First-principles data

## Cr5Mo4Fe (space group P4/mmm)
SevenNet-l3i5 (machine-learned potential) results
modulus of rigidity (Hill average): 60.79 GPa
Young's modulus (Voigt–Reuss–Hill average): 166.7 GPa
C11: 282.4 GPa
C12: 180.7 GPa
C13: 180.4 GPa
C33: 297.0 GPa

## AsNi2GaO6 (space group R3)
MACE-MPA-0 (machine-learned potential) results
modulus of rigidity (Hill average): 79.77 GPa
Young's modulus (Voigt–Reuss–Hill average): 211.1 GPa
C11: 346.4 GPa
C12: 161.1 GPa
C13: 123.3 GPa
C33: 294.0 GPa

## ZrCoGa2 (space group Cmcm)
PET-OMat-S (machine-learned potential) results
modulus of rigidity (Hill average): 58.99 GPa
Young's modulus (Voigt–Reuss–Hill average): 153.7 GPa
polycrystalline Poisson's ratio ν (Hill average): 0.303
aggregate compressional wave velocity VP: 5.196 km/s
transverse acoustic velocity vT in polycrystalline form: 2.763 km/s
Debye characteristic temperature from elastic data: 368.2 K

## HfNbC2 (space group P4/mmm)
MACE-MPA-0 (machine-learned potential) results
modulus of rigidity (Hill average): 197.0 GPa
Young's modulus (Voigt–Reuss–Hill average): 485.1 GPa
C11: 564.7 GPa
C12: 212.7 GPa
C13: 132.6 GPa
C33: 622.6 GPa